DFT results

crystal	system	theory	remark	average length of the bonds undergoing the stretching vibration [Å]	Cartesian interatomic force constant along the bond [eV/Å²]
amorphous SiO₂ with 4.1 OH/nm²	band of the Si-H stretch of SiH bonded to two Cl and O (one mode per cell) at the reacting site before the step O-SiHCl2* + H2O → O-SiHCl(OH)* + HCl (earlier: SiHCl3 binds at O-H and loses Cl as HCl), in-plane cell area of 1.5 nm²	r2SCAN+rVV10	one small patch, and a learned potential made the glass	1.462	18.8
Si(100)-(2×1), with one NH2 and one H on each dimer, and every NH2 on the same side of the row	band of the symmetric N-H stretch of NH2 bonded to Si (4 modes per cell), 1.2 nm² cell	r2SCAN+rVV10	-	1.014	41.3
β-Si3N4(0001) with 6.0 NH2 and 6.0 NH per nm²	band of the antisymmetric Mo-Cl stretch of Cl bonded to Mo (mixed with the skeletal bend at Mo bonded to four Cl and N; one mode per cell) at the reacting site before the step N-MoCl4* + NH3 → N-MoCl3(NH2)* + HCl (earlier: MoCl5 binds at N-H and loses Cl as HCl; one surface proton had also moved), 1.5 nm² cell	r2SCAN+rVV10	-	2.345	9.5